First-principles data

[HISS] carbon on the oxygen site with added hydrogen near the interface of a-Al2O3 on a-In3GaZn2O8, 0.3 angstroms inside the Al2O3 (amorphous) from interface 1 (remark: one site in one model; includes a wider rearrangement of the stack; an unsure charge correction; the passivant doesn't stay bonded at the defect; not checked against measurements): passivation energy with respect to molecular H2 for EF at midgap of amorphous In3GaZn2O8 (exothermic < 0) = -2.24 eV
[HSE] zircon (ZrSiO4), H_{i} defect, charge 0, spin 1/2, about C1 symmetry, nucleus: Si with 4 O at 1.60 to 1.69 Å, 3.87 Å from the atom with the most spin (remark: this charge is never the stable one; the isotropic part lacks core polarization): isotropic hyperfine constant a(²⁹Si) = -6.74 MHz, axial component b of the ²⁹Si hyperfine tensor (A∥ = a + 2b) = -0.51 MHz
[r²SCAN] Pd (space group Fm-3m), in tension along [100], other stresses relaxed (remark: not checked against measurements; a lower, probably false magnetic state was set aside; in r2SCAN an instability sets in before the peak): critical engineering strain εc at peak tensile stress = 37.5 %
[PBE0-D3(BJ)//ωB97X-D3(BJ)] product adduct of the vapor-phase abstraction step NbF5 + GeH3 → NbF4 + GeH3F, spin multiplicity 2 (remark: not checked against measurements): H(298 K) − ΣH(free reactants, 298 K) = -64.2 kJ/mol
[RPBE + harmonic transition-state theory on rescaled rev-vdW-DF2 geometries and vibrations] fluorine ingress at the (111) face of rhodium, the most weakly bound atom of an adsorbed layer of 5.3 F atoms/nm² (3 per cell), with the others left on the surface, from its most stable site on the surface to that 2.15 to 4.3 Å deep (remark: not checked against measurements; a lower route may have been missed): log10 k (k in s⁻¹) at 200 °C = -45.5, log10 k (k in s⁻¹) at 300 °C = -35.5, log10 k (k in s⁻¹) at 400 °C = -28.5
[rev-vdW-DF2] H2O adsorbed on Ir(111) precovered with 7.8 CO per nm², 1.03 nm² cell (remark: this method missed its lab check on clean surfaces; it binds differently on the clean surface): adsorption energy difference from the bare surface (positive if weaker) = 0.24 eV
[optB88-vdW//rev-vdW-DF2] the reaction HCHO* → HCO* + H* on Ru(0001) precovered with 1.3 dmbd per nm², 1.59 nm² cell, dmbd: 2,3-dimethylbutadiene (remark: the same calculation in rev-vdW-DF2 missed its lab check on clean surfaces' barriers; the clean surface's cell may differ in width): ΔΔE_TS (covered − clean, each vs. gas phase) = -0.07 eV
[DD-PBE0 on HSE06 geometries] monoclinic HfO2, F_{O}–In_{Hf} center, charge +1, spin 1/2, on the O site with 3 Hf at a mean 2.08 Å, about C1 symmetry, nucleus: O with 2 Hf at 2.14 to 2.26 Å and 1 In at 2.20 Å, with the most spin: isotropic ¹⁷O HFCC = -44.5 MHz, ¹⁷O dipolar hyperfine coupling T (A∥ = a_iso + 2T) = -121 MHz, eQV_zz/h at the ¹⁷O nucleus = -13.7 MHz, net spin within the atom's Voronoi cell = 0.817 electrons
[rev-vdW-DF2] Si3H8* dissociation to SiH3SiH2* and SiH3* on the Si-terminated NbSi2(10-12) surface at a precoverage of 6.5 Br nm⁻², slab cell with a surface area of 1.53 nm² (remark: this method missed its lab check on clean surfaces' barriers; the surface itself rearranges; an adsorbed state may be short-lived; the layer rearranges into a higher form than its reference, and a lower one may exist; only an estimate, as no saddle converged): transition-state energy relative to the adsorbed reactant = 2.13 eV
[HSE] α-Al2O3, Si_{Al}–Zr_{Al} center, charge +1, spin 1/2, about C1 symmetry, nucleus: O with 4 Al at 1.89 to 1.99 Å, 3.05 Å from the atom with the most spin (remark: this charge is never the stable one): isotropic ¹⁷O HFCC = -10.1 MHz, ¹⁷O dipolar hyperfine coupling T (A∥ = a_iso + 2T) = -1.18 MHz, eQV_zz/h at the ¹⁷O nucleus = 2.48 MHz, η_EFG = 0.16, net spin within the atom's Voronoi cell = 0.012 electrons, l = 0 projected spin population in the atom's PAW sphere = 0.001 electrons
[r²SCAN] Be (space group P6_3/mmc, No. 194), under [10-10] uniaxial tensile stress: Cauchy stress at 1% tensile strain = 3.14 GPa, Cauchy stress at 2.5% tensile strain = 7.57 GPa, Cauchy stress at 5% tensile strain = 14.3 GPa, Cauchy stress at 7.5% tensile strain = 20.1 GPa, Cauchy stress at 10% tensile strain = 25.1 GPa, Cauchy stress at 12.5% tensile strain = 28.9 GPa
[HISS] near-interface hydrogen interstitial in a-SiO2/ML-MoS2, 0.4 Å from interface 2 on the monolayer MoS2 side, q = +1: bonded to 1 O, q = -1: bonded to 1 S (remark: one site in one model; a metastable level in HSE06; the same calculation in HSE06 missed its lab check): E(+1/0) − Ev, 1L-MoS2 = 2.07 eV, E(0/-1) − Ev, 1L-MoS2 = 2.00 eV